Calculated properties

PET-MAD (a learned potential) predicts that a (10-13) grain boundary in ruthenium with sulfur occupying interstice 1 and replacing the host atom at the spacious site has a segregation energy per defect of -0.75 eV and an excess volume of 1.25 Å.
r2SCAN gives a Σ5(310) grain boundary in Cu with O in hole 1 a segregation energy per defect of -1.06 eV, a boundary energy of 0.13 J/m² and an excess volume of 0.730 Å.
r2SCAN gives a Σ5(310) grain boundary in Mo with C in hole 1 and C in hole 2, in a 2-fold cell a segregation energy per defect of -2.04 eV, a boundary energy of -0.24 J/m² and an excess volume of 0.596 Å.
LDA (VASP, on a learned potential's structure, mesh ang: 32) gives a Σ3 (110) twist boundary in molybdenum with sulfur replacing the host atoms at both the large-volume and the small-volume site a segregation energy per defect of -1.00 eV and a boundary energy of -0.91 J/m².